With r²SCAN, we obtain for SnPd9Mg2 in P4/mmm a formation energy of -0.47 eV per atom.
With r²SCAN, we obtain for YbPdCu4 in F-43m an elastic constant (C11) of 189 GPa, an elastic constant (C12) of 93.4 GPa and an elastic constant (C44) of 56.0 GPa.
With r²SCAN, we obtain for RaC2O4·H2O in C2/m an electron mass (at 3° from a) of 2.5 m_e, an electron mass (along b) of 2.5 m_e and an electron mass (at 3° from the normal to the ab plane) of 3.6 m_e.
Calculations on C10H8O3 in P-1 with r2SCAN+rVV10 shifted to the HSE06 gap yield a refractive index at long wavelengths of 1.82, an electronic permittivity of 3.33, a refractive index at 589 nm of 1.88, a birefringence at long wavelengths of 0.483, a birefringence at 589 nm of 0.558 and a Abbe number of 17.
Calculations on AlBiK2Te4 in I-42m with r2SCAN+rVV10 yield a distance to the next valence band of 0.69 eV.
Calculations on RuMnV4 in P4/mmm with r²SCAN yield a mean Bader basin volume (V) of 11.5 Å³, a mean Bader basin volume (Mn) of 14.6 Å³ and a mean Bader basin volume (Ru) of 18.1 Å³.
With r2SCAN+rVV10, we obtain for Ag3ThBr8 in R-3m a states at Fermi level with spin-orbit coupling of 0.66 per eV per atom.
Calculations on Sc5Pd4Si6 in Immm with r²SCAN yield a states at the Fermi level of 0.30 per eV per atom.
Calculations on BaAgRhCl6 in P312 with r2SCAN+rVV10 yield a distance to the next valence band of 0.01 eV.
Calculations on Ga3Ag4Mg4 in C2/m with r²SCAN yield an interband ε2 (3 eV) of 9.6 and an interband ε2 (5 eV) of 2.6.
Calculations on BiDyTl2S4 in P2/m with r2SCAN+rVV10 shifted to the HSE06 gap yield a refractive index at long wavelengths of 3.04, an electronic permittivity of 9.26, a refractive index at 589 nm of 3.59, a birefringence at long wavelengths of 0.083, a birefringence at 589 nm of 0.225 and an onset of direct absorption at 1 per μm of 1.93 eV.
Calculations on Cu3Li2SbO8 in R-3 with r2SCAN shifted to the HSE06 gap yield a computed onset above band gap of 0.19 eV, an onset of direct absorption at 10 per μm of 2.44 eV, a direct absorption at 589 nm of 0.00 per μm and an efficiency of an ideal solar cell 0.5 μm thick by direct absorption of 15.8 %.
Calculations on SrZr(BO3)2 in R-3 with r²SCAN yield an elastic constant (C15) of -13.9 GPa.
With r²SCAN, we obtain for Ir2CoScB in P4/mmm an electrons per atom (filled shells, Sc 3d) of 1.8, a band centre from the Fermi level (filled shells, Sc 3d) of -2.98 eV, an electrons per atom (filled shells, Co 3d) of 7.8, a band centre from the Fermi level (filled shells, Co 3d) of -2.46 eV, an electrons per atom (filled shells, Ir 5d) of 8.0 and a band centre from the Fermi level (filled shells, Ir 5d) of -3.55 eV.
Calculations on TaPt2Cu in Pmmn with r²SCAN yield an interband ε2 (0.5 eV) of 32, an interband ε2 (0.75 eV) of 17, an interband ε2 (1 eV) of 17, an interband ε2 (1.25 eV) of 22, an interband ε2 (1.5 eV) of 25 and an interband ε2 (2 eV) of 24.
Calculations on C9H11ClN4 in P-1 with r2SCAN+rVV10 yield an elastic constant (C44) of 3.8 GPa, an elastic constant (C55) of 2.9 GPa, an elastic constant (C66) of 3.8 GPa, an elastic constant (C14) of -0.5 GPa, an elastic constant (C15) of 0.6 GPa and an elastic constant (C16) of 1.2 GPa.
Calculations on MnY6Si2S14 in P3 with HSE06 yield a computed band gap of 2.54 eV.
With r2SCAN+rVV10, we obtain for SmH2I in R-3m an electron effective mass of 1.00 electron masses.
Calculations on cesium manganese chloride (CsMnCl3) in R-3m with r2SCAN+U+rVV10 shifted to the HSE06 gap yield a refractive index at long wavelengths of 1.75, an electronic permittivity of 3.06, a refractive index at 589 nm of 1.77, a birefringence at long wavelengths of 0.013, a birefringence at 589 nm of 0.015 and a Abbe number of 43. Experimentally, CsMnCl3 (R-3m) has a refractive index of 1.7186 (I, at 643.3 nm, along c).
Calculations on ZrPaFrTe5 in Pmma with r2SCAN+rVV10 yield a band centre from the Fermi level (filled shells, Te 5s) of -11.18 eV, an electrons per atom (filled shells, Te 5p) of 4.3 and a band centre from the Fermi level (filled shells, Te 5p) of -2.73 eV.
Calculations on RhCeSi3 in I4mm with r²SCAN yield a formation energy of -0.85 eV per atom.
Calculations on gadolinium tantalate (GdTaO4) in Cmc21 with r²SCAN yield an electrons per atom (filled shells, O 2p) of 4.9 and a band centre from the valence band top (filled shells, O 2p) of -2.14 eV.
Calculations on AgInSiSe4 in I-4 with r2SCAN+rVV10 yield a hole mass (in the ab plane) of 1.2 m_e and a hole mass (along c) of 2.5 m_e.
Calculations on In2CuSe2S2 in C2 with r2SCAN+rVV10 yield a log moment slope with log volume of 5.40 and a hydrostatic bulk modulus of 38.6 GPa.